Simulation summary

PW91 predicts that the (0 0 1) Cu surface [Fm-3m] (8.9 Å thin film) has a density of states within about 0.2 eV of the Fermi level of 0.267 states/eV per atom. DFT-PBEsol gives the (100) surface of AgCuAs2S2 [Pmn21] (7.6 Å film) a work function of 5.10 eV. PBE+D3 predicts that AlS [P63mc] has a computed widest gap near the Fermi level of 1.436 eV and a computed gap between filled and empty levels of 1.436 eV. HSE06@PBE predicts that the (11-20) ordered CdS0.5Se0.5 surface [R3m] (6.4 Å thin film) has an ionization potential of 6.38 eV.